SrCaSCl2 (P2/m) was studied in r²SCAN+D4, where its static dielectric constant equals 6.6.

Ga5PAs4 (Imm2) was studied in PBEsol (remark: doubtful), where its static dielectric constant equals 15.8.